DFT results

EAM (force field) predicts that Co2Cu2Al (space group Imm2) (-0.5% uniaxial strain along [100]) (remark: doubtful: it relaxed to a cell whose proportions differ from the given one's by over 8%) has a mean atomic volume of 12.5 A^3/atom.
PBE predicts that PbSnCs₂Cl₆ (space group P4/mmm, tetragonal) (under biaxial strain of -1% in the (001) plane) has a hole effective mass mh* harmonically averaged over directions of 0.131 m₀, an E_strain of 1.583 meV atom⁻¹ and an average in-plane normal stress (+ tensile, − compressive) of -0.713 GPa.
r2SCAN gives InSc₂YN₄ (space group I4/mmm, tetragonal) a CBM effective mass of 0.36 m₀.
PET-MAD-S 1.6 (machine-learned potential) predicts that MgTi11Si8 (space group P4/m) has a mean atomic volume of 15.4 A^3/atom.